Relaxed structures from a DFT study of Ni on Ga's site at the Ga core of the perfect 60° dislocation in GaAs (F-43m)

They can include metastable forms and reference structures, such as a clean host or a free molecule. Learned potentials proposed many of the starting structures, and made any amorphous part.

The defect in the dipole's cell (As288Ga287Ni, net moment 1 μB), relaxed in r2SCAN:
576
Lattice="18.9511 -19.7375 -0.8986 22.6495 19.7375 0.508 0 0 16.0337" pbc="T T T"
As 24.831 -0.427 -0.226
As 23.02 -3.705 0.012
Ga 18.337 -2.881 -0.002
Ga 25.326 -2.866 0.014
Ga 23.182 -6.17 0.14
As 16.101 -3.756 0.085
As 20.634 -16.86 0.206
Ga 23.017 -16.026 0.204
As 23.186 -13.559 0.234
As 25.606 -10.275 0.23
Ga 20.926 -9.453 0.221
As 20.875 -6.991 0.162
As 27.959 -6.92 0.206
Ga 16.266 -6.198 0.222
As 30.338 -3.431 0.185
Ga 16.082 -16.032 0.26
As 16.265 -13.58 0.322
Ga 25.552 -12.767 0.25
Ga 18.572 -12.741 0.261
As 18.621 -10.285 0.265
Ga 27.953 -9.44 0.27
Ga 30.3 -5.989 0.271
Ga 14.06 -9.49 0.383
As 14.009 -7.064 0.389
Ga 11.646 -3.018 0.416
As 11.139 -0.643 0.384
As 11.773 -10.299 0.51
Ga 32.874 -2.715 0.487
Ga 9.476 -6.369 0.622
As 7.167 -7.057 0.727
As 9.472 -3.987 0.745
As 40.423 -0.435 0.656
As 33.48 -0.284 0.73
Ga 35.892 0.457 0.688
As 36.404 2.885 0.816
Ga 5.171 -2.859 0.876
Ni 32.239 3.88 0.937
Ga 34.4 7.028 0.95
Ga 1.194 0.441 1.044
As 5.708 -0.442 1.071
Ga 8.134 0.329 1.067
As 8.821 2.743 1.137
As 32.143 6.17 1.105
As 30.094 3.158 1.23
Ga 29.826 10.271 1.17
Ga 11.358 3.45 1.265
As 11.316 6.002 1.25
Ga 13.652 6.924 1.328
Ga 27.579 7.069 1.262
As 13.658 9.446 1.276
As 27.531 9.491 1.267
Ga 16.002 10.274 1.35
Ga 25.333 13.589 1.343
Ga 25.47 3.744 1.437
As 18.409 6.153 1.412
As 25.326 6.188 1.368
Ga 20.716 6.983 1.411
As 20.672 9.445 1.38
Ga 22.977 10.281 1.357
As 23.029 12.738 1.382
As 16.064 12.763 1.352
Ga 18.424 13.559 1.395
As 25.503 16.041 1.419
As 14.448 -0.543 1.545
As 16.258 2.835 1.465
As 23.232 2.861 1.516
Ga 18.562 3.687 1.497
As 18.62 16.024 1.451
Ga 20.995 16.865 1.462
Ga 16.677 0.386 1.669
Ga 23.625 0.421 1.737
As 21.368 -0.439 1.753
As 28.261 -0.359 1.776
As 19.522 -3.716 2.024
Ga 21.797 -2.881 1.986
As 26.606 -3.655 2.063
Ga 14.934 -2.929 2.071
Ga 28.952 -2.771 2.119
Ga 30.249 0.897 2.082
As 17.174 -16.882 2.244
Ga 19.518 -16.022 2.215
Ga 22.035 -12.735 2.238
As 22.091 -10.269 2.227
Ga 24.422 -9.454 2.223
As 17.421 -7.012 2.226
As 24.389 -6.977 2.161
Ga 19.699 -6.171 2.158
Ga 26.717 -6.136 2.186
As 19.703 -13.564 2.257
Ga 15.173 -12.724 2.338
As 29.119 -10.318 2.294
Ga 17.481 -9.458 2.273
As 31.476 -6.884 2.306
As 15.196 -10.291 2.373
Ga 12.871 -6.265 2.411
Ga 33.853 -6.115 2.449
As 12.751 -3.851 2.399
Ga 10.637 -9.521 2.538
As 34.014 -3.627 2.493
As 10.615 -7.123 2.598
Ga 36.452 -2.857 2.561
As 36.966 -0.427 2.672
Ga 39.345 0.42 2.668
Ga 6.078 -6.211 2.755
Ga 8.462 -3.095 2.791
Ga 32.545 0.759 2.786
Ga 35.335 3.83 2.796
As 6.16 -3.779 2.854
As 35.524 6.236 2.937
As 2.269 -0.415 3.041
As 32.984 3.184 2.96
As 9.05 -0.727 3.093
Ga 4.648 0.434 3.073
As 5.2 2.863 3.103
Ga 7.651 3.619 3.136
Ga 31.025 7.091 3.066
As 30.971 9.499 3.149
Ga 28.799 3.9 3.185
As 7.759 6.112 3.16
As 28.734 6.31 3.249
Ga 10.139 6.89 3.234
As 12.671 2.705 3.308
Ga 12.488 10.321 3.259
Ga 26.4 10.306 3.284
As 26.428 12.741 3.33
Ga 13.148 0.234 3.427
As 26.624 2.916 3.441
Ga 14.992 3.636 3.426
As 14.881 6.123 3.357
As 21.889 6.16 3.42
Ga 17.209 6.967 3.402
Ga 24.168 7.007 3.372
As 17.181 9.445 3.363
As 24.118 9.456 3.354
Ga 19.511 10.265 3.383
As 19.573 12.731 3.397
Ga 21.903 13.565 3.395
Ga 24.433 16.889 3.438
As 19.776 2.859 3.526
Ga 22.051 3.705 3.502
As 22.098 16.023 3.456
As 17.902 -0.445 3.721
Ga 20.163 0.411 3.716
Ga 27.042 0.497 3.734
As 24.823 -0.433 3.786
As 23.017 -3.709 4.021
Ga 18.338 -2.879 4.007
Ga 25.323 -2.871 4.025
Ga 23.181 -6.173 4.149
As 16.102 -3.752 4.094
As 20.633 -16.861 4.208
Ga 16.064 -16.029 4.239
Ga 23.018 -16.027 4.21
As 23.186 -13.56 4.241
As 25.606 -10.275 4.238
Ga 20.925 -9.454 4.228
As 20.874 -6.993 4.17
As 27.959 -6.92 4.214
Ga 16.269 -6.193 4.231
As 30.338 -3.431 4.195
As 16.263 -13.58 4.327
Ga 25.552 -12.767 4.258
Ga 18.572 -12.742 4.268
As 18.619 -10.286 4.272
Ga 27.953 -9.44 4.278
Ga 30.3 -5.989 4.279
Ga 14.067 -9.477 4.394
As 14.013 -7.055 4.398
Ga 11.646 -3.018 4.425
As 11.139 -0.643 4.394
As 11.783 -10.282 4.522
Ga 32.877 -2.726 4.487
Ga 9.476 -6.369 4.63
As 7.165 -7.054 4.734
As 40.425 -0.436 4.663
As 33.51 -0.297 4.73
Ga 35.91 0.449 4.685
As 9.472 -3.987 4.753
As 36.371 2.885 4.787
Ga 5.172 -2.859 4.884
Ga 34.433 7.05 4.973
As 5.709 -0.442 5.079
Ga 8.136 0.33 5.075
Ga 1.195 0.44 5.051
As 8.822 2.743 5.145
Ga 32.098 4.001 5.071
As 32.117 6.384 5.095
As 29.87 3.134 5.219
Ga 29.819 10.273 5.174
Ga 11.36 3.451 5.274
As 11.316 6.003 5.259
Ga 13.654 6.923 5.337
Ga 27.567 7.077 5.26
As 13.658 9.446 5.284
As 27.525 9.497 5.275
Ga 25.459 3.746 5.437
As 18.41 6.153 5.421
As 25.319 6.189 5.375
Ga 20.716 6.983 5.419
As 20.673 9.444 5.388
Ga 16.003 10.273 5.357
Ga 22.978 10.281 5.365
As 23.03 12.738 5.39
As 16.064 12.763 5.358
Ga 18.426 13.559 5.403
Ga 25.334 13.589 5.35
As 25.504 16.04 5.427
As 16.259 2.836 5.474
As 23.222 2.861 5.523
Ga 18.562 3.687 5.506
As 18.622 16.023 5.458
Ga 20.997 16.864 5.47
As 14.448 -0.542 5.553
Ga 16.678 0.386 5.678
Ga 23.621 0.421 5.748
As 21.366 -0.44 5.762
As 28.274 -0.357 5.788
As 19.522 -3.716 6.033
Ga 21.797 -2.882 5.995
As 26.605 -3.658 6.072
Ga 14.935 -2.927 6.08
Ga 28.949 -2.769 6.129
Ga 30.264 0.912 6.077
As 17.162 -16.878 6.233
Ga 19.511 -16.022 6.211
Ga 22.035 -12.736 6.244
As 22.091 -10.27 6.235
Ga 24.422 -9.455 6.231
As 17.422 -7.013 6.235
As 24.389 -6.978 6.169
Ga 19.699 -6.171 6.167
Ga 26.716 -6.138 6.194
As 19.702 -13.565 6.264
As 29.118 -10.318 6.302
Ga 17.483 -9.459 6.282
As 31.476 -6.885 6.314
Ga 15.177 -12.727 6.35
As 15.198 -10.293 6.382
Ga 12.872 -6.261 6.421
As 12.752 -3.848 6.408
Ga 10.64 -9.515 6.55
Ga 33.854 -6.117 6.455
As 34.015 -3.629 6.499
As 10.615 -7.117 6.608
Ga 36.452 -2.857 6.566
As 36.971 -0.424 6.678
Ga 39.349 0.422 6.674
Ga 6.077 -6.21 6.764
Ga 8.462 -3.095 6.8
Ga 32.567 0.723 6.784
As 6.16 -3.778 6.863
Ga 35.447 3.797 6.853
As 2.269 -0.416 7.05
As 33.165 3.079 6.996
As 35.536 6.217 6.95
As 9.05 -0.727 7.102
Ga 4.649 0.432 7.082
As 5.199 2.861 7.111
Ga 7.65 3.619 7.143
Ga 30.99 7.135 7.121
Ga 28.737 3.924 7.227
As 7.758 6.111 7.168
Ga 10.139 6.889 7.242
As 30.963 9.532 7.168
As 12.673 2.706 7.318
As 28.712 6.328 7.26
Ga 12.488 10.32 7.267
Ga 26.397 10.309 7.294
As 26.427 12.743 7.34
Ga 13.148 0.235 7.436
Ga 14.995 3.637 7.436
As 14.883 6.124 7.366
As 21.888 6.161 7.43
Ga 17.211 6.967 7.411
Ga 24.166 7.008 7.382
As 17.182 9.445 7.371
As 24.116 9.457 7.364
Ga 19.513 10.264 7.393
As 19.574 12.73 7.405
Ga 21.904 13.564 7.404
Ga 24.434 16.889 7.447
As 19.774 2.859 7.537
As 26.586 2.915 7.46
Ga 22.049 3.705 7.513
As 22.098 16.023 7.465
As 17.902 -0.445 7.73
Ga 20.162 0.411 7.726
Ga 27.044 0.499 7.742
As 24.825 -0.434 7.794
As 23.017 -3.709 8.029
Ga 18.338 -2.879 8.015
Ga 25.322 -2.871 8.033
As 16.102 -3.752 8.102
As 20.627 -16.858 8.21
Ga 23.013 -16.027 8.215
As 23.185 -13.56 8.249
As 25.605 -10.276 8.246
Ga 20.927 -9.453 8.237
As 20.875 -6.992 8.179
As 27.958 -6.922 8.223
Ga 16.269 -6.193 8.239
Ga 23.181 -6.173 8.157
As 30.337 -3.436 8.204
Ga 16.12 -16.033 8.268
As 16.275 -13.58 8.337
Ga 25.551 -12.768 8.266
Ga 18.578 -12.74 8.278
As 18.623 -10.284 8.281
Ga 27.952 -9.441 8.287
Ga 30.299 -5.992 8.288
Ga 14.069 -9.478 8.402
As 14.013 -7.056 8.406
Ga 11.646 -3.015 8.434
As 11.138 -0.64 8.402
As 11.786 -10.286 8.529
Ga 32.878 -2.743 8.501
Ga 9.476 -6.366 8.64
As 7.163 -7.044 8.749
As 40.425 -0.433 8.671
As 33.508 -0.326 8.738
Ga 35.915 0.443 8.697
As 9.472 -3.984 8.762
As 36.462 2.867 8.826
Ga 5.172 -2.863 8.895
Ga 32.129 3.976 9.015
Ga 34.443 7.046 8.978
As 5.708 -0.444 9.09
Ga 8.134 0.329 9.084
Ga 1.195 0.442 9.058
As 32.131 6.363 9.091
As 8.82 2.743 9.154
As 29.896 3.122 9.194
Ga 29.814 10.288 9.195
Ga 11.359 3.45 9.282
As 11.316 6.002 9.267
Ga 13.653 6.923 9.345
Ga 27.561 7.088 9.278
As 13.658 9.446 9.292
As 27.522 9.505 9.288
As 18.412 6.154 9.432
As 25.316 6.191 9.387
Ga 20.719 6.983 9.431
As 20.674 9.445 9.399
Ga 16.003 10.273 9.365
Ga 22.979 10.281 9.377
As 23.03 12.738 9.4
As 16.064 12.763 9.365
Ga 18.425 13.559 9.41
Ga 25.334 13.589 9.362
As 25.503 16.04 9.437
As 16.264 2.837 9.485
As 23.213 2.86 9.54
Ga 18.569 3.688 9.52
Ga 25.444 3.747 9.459
As 18.621 16.025 9.465
Ga 20.996 16.866 9.477
As 14.449 -0.541 9.562
Ga 16.679 0.387 9.687
As 21.367 -0.441 9.77
As 28.276 -0.358 9.795
Ga 23.623 0.42 9.756
As 19.522 -3.716 10.041
Ga 21.797 -2.882 10.004
As 26.606 -3.658 10.08
Ga 14.935 -2.927 10.088
Ga 28.95 -2.771 10.138
Ga 30.271 0.904 10.081
Ga 19.531 -16.022 10.23
As 22.092 -10.269 10.244
Ga 24.422 -9.454 10.24
As 17.422 -7.012 10.243
As 24.389 -6.978 10.178
Ga 19.7 -6.171 10.175
Ga 26.716 -6.138 10.203
As 17.196 -16.883 10.261
As 19.707 -13.564 10.275
Ga 22.037 -12.735 10.255
As 29.118 -10.319 10.31
Ga 17.484 -9.459 10.29
As 31.476 -6.888 10.323
Ga 15.181 -12.728 10.357
As 15.2 -10.293 10.389
Ga 12.873 -6.262 10.428
As 12.752 -3.849 10.416
Ga 33.855 -6.124 10.466
As 34.016 -3.641 10.512
Ga 10.643 -9.517 10.557
As 10.616 -7.12 10.615
Ga 36.452 -2.862 10.577
As 36.971 -0.432 10.691
Ga 39.352 0.421 10.685
Ga 6.079 -6.214 10.783
Ga 8.461 -3.094 10.809
Ga 32.577 0.718 10.782
As 6.16 -3.781 10.877
As 33.189 3.07 10.949
Ga 35.472 3.79 10.853
As 35.542 6.212 10.956
As 9.049 -0.727 11.111
As 2.266 -0.413 11.059
Ga 4.646 0.434 11.09
As 5.193 2.863 11.118
Ga 31.002 7.119 11.123
Ga 7.647 3.619 11.151
Ga 28.765 3.917 11.217
As 7.757 6.111 11.177
As 30.969 9.519 11.173
As 12.671 2.706 11.326
As 28.722 6.321 11.262
Ga 10.137 6.889 11.25
Ga 12.487 10.319 11.275
Ga 26.398 10.309 11.311
Ga 13.148 0.234 11.444
Ga 14.993 3.637 11.444
As 14.881 6.123 11.374
As 21.892 6.16 11.444
Ga 17.209 6.968 11.42
Ga 24.171 7.007 11.398
As 17.181 9.447 11.38
As 24.118 9.456 11.377
Ga 19.511 10.266 11.401
As 19.571 12.733 11.414
As 26.427 12.743 11.352
Ga 21.902 13.567 11.412
As 26.608 2.915 11.466
Ga 22.064 3.705 11.538
As 22.095 16.026 11.473
Ga 24.432 16.891 11.456
As 19.785 2.861 11.554
As 17.903 -0.443 11.738
Ga 20.164 0.412 11.735
As 24.827 -0.433 11.801
Ga 27.049 0.496 11.751
As 23.018 -3.708 12.038
Ga 18.339 -2.878 12.024
Ga 25.323 -2.87 12.04
As 16.103 -3.752 12.11
As 20.633 -16.859 12.232
Ga 23.017 -16.027 12.229
Ga 20.927 -9.453 12.246
As 20.875 -6.992 12.187
As 27.958 -6.921 12.231
Ga 16.27 -6.193 12.247
Ga 23.181 -6.172 12.166
As 30.338 -3.436 12.212
Ga 16.119 -16.034 12.279
As 16.273 -13.581 12.347
As 23.186 -13.56 12.259
Ga 25.551 -12.767 12.276
Ga 18.577 -12.74 12.287
As 18.623 -10.285 12.29
As 25.606 -10.276 12.255
Ga 27.952 -9.441 12.295
Ga 30.3 -5.992 12.296
Ga 14.069 -9.478 12.409
As 14.014 -7.056 12.414
Ga 11.646 -3.018 12.442
As 11.138 -0.642 12.411
As 11.787 -10.288 12.536
Ga 32.879 -2.74 12.508
Ga 9.477 -6.369 12.647
As 40.421 -0.433 12.685
As 33.504 -0.325 12.745
Ga 35.91 0.444 12.704
As 7.169 -7.065 12.762
As 9.472 -3.987 12.77
As 36.462 2.865 12.837
Ga 5.17 -2.858 12.903
Ga 32.171 3.952 12.97
Ga 34.446 7.043 12.983
As 5.707 -0.44 13.097
Ga 8.133 0.33 13.092
Ga 1.192 0.442 13.07
As 32.14 6.342 13.096
As 8.819 2.744 13.162
As 29.926 3.116 13.188
Ga 29.829 10.259 13.212
Ga 11.357 3.45 13.29
As 11.315 6.002 13.276
Ga 27.58 7.076 13.29
As 13.658 9.446 13.301
As 27.53 9.495 13.298
As 18.41 6.154 13.439
As 25.332 6.187 13.4
Ga 13.652 6.923 13.354
Ga 20.716 6.984 13.439
As 20.672 9.445 13.407
Ga 16.002 10.274 13.376
Ga 22.976 10.282 13.385
As 23.028 12.739 13.408
As 16.063 12.763 13.379
Ga 18.424 13.56 13.421
Ga 25.332 13.59 13.371
As 25.502 16.042 13.445
As 16.259 2.835 13.492
Ga 18.562 3.687 13.526
Ga 25.504 3.746 13.487
As 18.619 16.025 13.479
Ga 20.994 16.866 13.488
As 14.448 -0.543 13.57
As 23.256 2.866 13.561
Ga 16.678 0.386 13.695
As 21.37 -0.437 13.778
As 28.279 -0.357 13.801
Ga 23.628 0.421 13.765
As 19.523 -3.714 14.05
Ga 21.799 -2.879 14.012
As 26.606 -3.657 14.088
Ga 14.934 -2.929 14.097
Ga 28.95 -2.769 14.144
Ga 30.282 0.898 14.085
Ga 19.521 -16.023 14.245
Ga 24.422 -9.454 14.249
As 24.389 -6.977 14.186
Ga 19.7 -6.17 14.184
Ga 26.716 -6.137 14.211
As 17.179 -16.88 14.281
As 19.704 -13.564 14.285
Ga 22.035 -12.735 14.264
As 22.092 -10.269 14.253
As 29.118 -10.318 14.319
Ga 17.482 -9.458 14.299
As 17.422 -7.012 14.252
As 31.476 -6.885 14.332
Ga 15.173 -12.727 14.364
As 15.198 -10.294 14.398
Ga 12.873 -6.264 14.437
As 12.752 -3.851 14.425
Ga 33.853 -6.116 14.479
As 34.012 -3.629 14.526
Ga 10.642 -9.517 14.564
As 10.616 -7.12 14.623
Ga 36.448 -2.856 14.589
As 36.958 -0.424 14.708
Ga 39.341 0.423 14.698
Ga 6.078 -6.211 14.784
Ga 8.461 -3.095 14.817
Ga 32.593 0.767 14.78
Ga 35.428 3.792 14.84
As 6.16 -3.779 14.881
As 33.128 3.127 14.987
As 35.535 6.212 14.967
As 9.049 -0.728 15.119
As 2.268 -0.414 15.068
Ga 4.647 0.435 15.099
As 5.199 2.863 15.13
Ga 7.65 3.619 15.161
As 7.758 6.112 15.186
Ga 31.053 7.062 15.169
As 30.986 9.479 15.193
As 12.67 2.705 15.334
Ga 28.885 3.919 15.259
As 28.747 6.318 15.277
Ga 10.138 6.889 15.259
Ga 12.487 10.32 15.284
Ga 26.4 10.305 15.316
As 14.88 6.123 15.382
As 21.891 6.16 15.448
Ga 17.208 6.967 15.428
Ga 24.17 7.007 15.402
As 17.18 9.445 15.389
As 24.117 9.456 15.381
Ga 19.51 10.265 15.409
As 19.572 12.731 15.423
As 26.428 12.741 15.358
Ga 21.901 13.566 15.421
Ga 13.148 0.234 15.452
As 26.695 2.926 15.508
Ga 14.991 3.637 15.451
Ga 22.054 3.704 15.533
As 22.096 16.024 15.482
Ga 24.432 16.891 15.464
As 19.778 2.858 15.554
As 17.902 -0.446 15.747
Ga 20.163 0.41 15.742
Ga 27.054 0.498 15.756
